A Zn atom (bonded to 4 O at 1.91 to 2.02 Å) in amorphous multicomponent oxide with In, Ga and Zn cations in a mole ratio of 5:1:3 (melt-quench model no. 5, without defects) was studied in LAK on r2SCAN geometries (remark: such values missed their lab check; a learned potential made the glass), where its electric quadrupole interaction constant C_Q(⁶⁷Zn) equals 10.1 MHz.

Within optB86b-vdW on r2SCAN geometries, vacancy-assisted Rh migration in tetragonal tungsten disilicide (I4/mmm, no. 139) (substitutional on the W site, paired with V_W) (remark: the same calculation in r2SCAN missed its lab check; may not be converged with the cell's size; an upper bound) is found to have an activation energy of diffusion at a fixed vacancy concentration of 6.12 eV.

Within r2SCAN+rVV10, 4-atom Co cluster supported on α-cristobalite SiO₂(101) with a single-silanol density of 4.9 nm⁻² (most stable structure that is 3D or stands on the surface) is found to have a r_min(Co-Co) within the cluster of 2.19 Å, a minimum distance to surface O atoms of 1.99 Å, a Bader net charge on the supported cluster (positive = electron-deficient) of 0.15 e, a Σm_Hirshfeld over the cluster atoms (spin only) of 8.0 μB and an adhesion energy relative to the free cluster frozen in its supported geometry (positive = bound) of 1.81 eV.

In(Hf)–F(O) in monoclinic hafnium oxide (P2₁/c, no. 14) (oxygen site having 3 hafnium neighbours, mean distance 2.08 Å, excess of spin-up over spin-down worth 1 μB at charge +1 and 0 μB at charge 0) was studied in HISS (remark: such values missed their lab check), where its effective phonon energy at charge +1, +1/0 configuration coordinate equals 28 meV, its reorganization energy in charge state 0, from the optimized geometry of charge state +1 equals 1.43 eV, its electron–phonon coupling strength (Huang–Rhys factor) in charge state 0, from the geometry of charge state +1 equals 42, its effective phonon energy at charge 0, +1/0 configuration coordinate equals 30 meV and its PL band width W(0 K) for electron capture by the +1 state equals 0.55 eV.

Within DD-PBE0 on HSE06 geometries, Naᵢ–Au(Si) in silicon (charge +1, spin 1/2, about Cs symmetry, nucleus: Si with 4 Si at 2.33 to 2.36 Å, 2.33 Å from the atom with the most spin, mean of 2 alike) (remark: the ground state is unsure) is found to have a spin-up minus spin-down electron count in the atom's Voronoi cell of 0.034 electrons.

Within optB88-vdW//rev-vdW-DF2, the CH₃CCHC adsorbate on Ir(100) (remark: the same calculation in rev-vdW-DF2 missed its lab check) is found to have a formation energy relative to CH₄(g) and H₂(g) of 3.08 eV.

An In atom (with a share of the trapped electrons; neighbours O at 2.05, 2.06, 2.18 and 2.39 Å; nearest metal Ga at 2.66 Å; 1.82 Å from the defect) at an O vacancy holding one H (charge -1; as H on metal; the missing O was bonded to 3 In and 1 Ga; nearest metals Ga at 1.6 Å, In at 1.8 Å, In at 2.3 Å, In at 2.7 Å and In at 3.4 Å) in amorphous multicomponent oxide with In, Ga and Zn cations in a mole ratio of 3:1:1 was studied in r2SCAN ΔSCF (remark: not checked against measurements; a learned potential made the glass; metals trap two of the electrons, and in HSE06 such forms are almost never as stable as charge +1; without the cell's charged background, about 0.2 eV higher per unit of positive charge), where its core-electron binding energy shift ΔCEBE of In 3d from the In mean in the defect-free film equals -0.17 eV.

Within transition-state theory on rev-vdW-DF2//r2SCAN+rVV10, the reaction Si3H8(g) → Si2H5* + SiH3* (dissociative adsorption; Si2H5 goes to the Ge atom and SiH3 to the Sn atom) at neighbouring atoms of two dimers in one row (bare Ge and bare Sn) on otherwise H-covered Ge(001)-2×1 (2.56 nm² cell) (remark: r2SCAN+rVV10 missed its lab check on barriers; a lower path may exist) is found to have a log10 of the rate in s⁻¹ per unoccupied site for gas-phase reactant at 1 Torr crossing the barrier at 300 °C of -1.3, a log10 of the rate in s⁻¹ per unoccupied site for gas-phase reactant at 1 Torr crossing the barrier at 400 °C of -1.1, a log10 of the rate in s⁻¹ per unoccupied site for gas-phase reactant at 1 Torr crossing the barrier at 500 °C of -1.0, a log10 k (s⁻¹) for barrier crossing from the adsorbed state, 300 °C of 6.6, a log10 k (s⁻¹) for barrier crossing from the adsorbed state, 400 °C of 7.3 and a log10 k (s⁻¹) for barrier crossing from the adsorbed state, 500 °C of 7.9.

The band of the S-H stretch of weakly hydrogen-bonded SH bonded to Ge (one mode per cell) at the reacting site after the step S-H* + SiMe3(NMe2) → S-SiMe3* + HNMe2 on (SH + H)/Ge(100)-(2×1) with one pair on every dimer and all pairs oriented alike along the row (lateral cell size 1.3 nm²) was studied in GGA-PBEsol (remark: not checked against measurements; the product may have lower forms; rough, from few k-points), where its IR band intensity per simulation cell (sum over both field directions parallel to the surface) equals 950 km/mol.

Within rev-vdW-DF2, an ordered monolayer of the carboxylic acid C12H22O2 (R-COOH → RCOO* + ½ H2, R = undec-10-enyl) on bare Mo(110) (3.58 molecules per nm², 1 per cell) (remark: not checked against measurements; a carboxylate has bent over, and binds through its carbon too) is found to have a reaction energy per molecule relative to the uncoated surface and gas-phase molecules (negative = favorable) of -3.16 eV and a reaction energy per unit area relative to the uncoated surface and gas-phase molecules (negative = favorable) of -11.3 eV/nm².

Within HSE06 hybrid DFT, Hᵢ–Ti(Hf) in HZO (Pc, no. 7) (polar orthorhombic phase, Hf and Zr in alternate (001) planes, charge -2, spin 1/2, about C1 symmetry, nucleus: Ti with 7 O at 2.05 to 2.51 Å, part of the defect and with the most spin) (remark: transition-metal guests' couplings missed their lab check; much of the isotropic part may be the PAW potential's error; the orbital term is left out, and may be large) is found to have a ⁴⁷Ti isotropic hyperfine coupling constant of 46.3 MHz.

P on Ge's site next to Y on Ge's site in alpha-quartz GeO2 (P3121) (charge +1, spin 1/2, about C1 symmetry, nucleus: Ge with 4 O at 1.73 to 1.81 Å, 1.81 Å from the atom with the most spin) was studied in PBEsol on HSE06 geometries (remark: a lower, rearranged state exists; the isotropic part lacks core polarization), where its ⁷³Ge isotropic HF parameter a equals 18.7 MHz and its b(⁷³Ge) (hyperfine tensor with A∥ = a + 2b) equals 0.30 MHz.

The band of the O-H stretch of weakly hydrogen-bonded OH bonded to Ga (one mode per cell) at the reacting site after the step O-ZrCl3* + H2O → O-ZrCl2(OH)* + HCl (earlier: ZrCl4 binds at O-H and loses Cl as HCl) on amorphous InGaZnO4 with 6.9 OH per nm² (1.2 nm² cell) was studied in GGA-PBEsol (remark: one small patch, and a learned potential made the glass; other bonds also changed, which the equation doesn't show; the product may have lower forms), where its mean length of the bonds involved in the stretch equals 0.987 Å.

Within rev-vdW-DF2, solid Cr(C5H7O3)3 (C5H7O3 has SMILES COC(=O)C=C(C)[O-]) (molecular crystal, SG P1̄, 2 f.u./primitive cell, hypothetical packing modeled on the Al analog) (remark: this method missed its lab check on differences between like compounds; probably too high, as the crystal has no thermal expansion or disorder; a very soft mode may overstate the entropy and pressure) is found to have a sublimation entropy ΔS_sub at 298 K and 1 bar of 296 J/(mol K).

Within B3LYP-D4/C-PCM, the third transition state in the aqueous cleavage of the Si-O bond of Si(OH)₂F-OSi(OH)₃ (a cluster model of SiO₂) by acid hydrolysis with H₃O⁺ (2 further explicit waters, etchant at 1 mol/L, associative path; at this point: Si-O breaks and H transfer) is found to have a distance between the central Si and the leaving O of 2.049 Å and a magnitude of the imaginary wavenumber of 320 cm^-1.

an uncharged 180° domain wall in an NbOI2-type monolayer of NbOClI (Cl above, I below) (started within a pair of chains, two walls per 4 cells) was studied in GGA-PBEsol (remark: not checked against measurements; the wall may be at a saddle, and functionals differ widely), where its domain wall energy (negative if stripe domains are favored) equals 0.05 meV/Å, its w_DW from the steepest inter-row gradient equals 3.1 Å and its maximum polar displacement between domain walls normalized to the single-domain value equals 0.99.